Calculated properties

r2SCAN on r2SCAN+rVV10 geometries gives a surface Hf atom (bonded to 6 O, and to Cl of the adsorbate; 2.0 Å below the adsorbate-free surface's top heavy atom) beside intact adsorbed HfCl4 on hydroxylated m-HfO2(-111) termination (per nm²: 2.3 terminal OH, 2.3 μ-OH, 2.3 H2O) (θ = 0.76 nm⁻²) (remark: a bond of the surface opens) a ground-state partial charge on Hf from Bader analysis of 2.65 e and a QTAIM charge of Hf in the presence of the core hole, including the hole's charge of 2.78 e.